DFT results

Formula, Symmetry, Case, Method, Calculated band gap [eV]
elpasolite Rb2NaNiF6, -, "(110) slab, t_film = 5.9 Å", HSE06, 3.47
Al3 Co3 Li3 Nb2 V1, Cc, -, HSE06, 0.64
Ag4 Al3, I4/mmm, "(001) slab, t_film = 13.9 Å", r2SCAN+D4, 0.00
CoPtSi, F-43m, -, HSE06, 0.00
Ag3 Au1 C8 K4, Fmmm, -, HSE06, 3.56
Cu4 La1 Sc1, P6/mmm, -, r2SCAN+rVV10, 0.00
Al1 Ga2 Ni6 Y6, Immm, -, BEEF-vdW, 0.00
Au1 Mg4 Pd2 Rh1, R-3m, "(11-20) slab, t_film = 8.9 Å", HSE06, 0.00
In1 Sn2, -, "(001)-cut slab, approx. thickness 7 Å, Si instead of the outermost Sn", vdW-DF3-opt1, 0.00
Hf1 Mg1 Ni1 Zn1, F-43m, -, HSE06, 0.00
BaPd4B, Pnma, "(001) surface, 11.9 Å film", HSE06, 0.00
As1 Ir1 Zr1, P-6m2, -, LDA, 0.00